DFT results

HSE run on Dy3AgGeS7 (P63), Ge vacancy (remark: 4f levels left out) finished: transition level above valence band (+2/0) = 1.11 eV, transition level below conduction band (+2/0) = 1.82 eV, transition level above valence band (0/-2) = 1.41 eV, transition level below conduction band (0/-2) = 1.51 eV, transition level above valence band (-2/-4) = 1.77 eV, transition level below conduction band (-2/-4) = 1.15 eV
HSE run on ZrMoO5 (zirconium molybdenum oxide) (C2/c, no. 15), (100) facet, terminated by O over O and ZrMoO, from the bulk band edges finished: ionization energy = 8.03 eV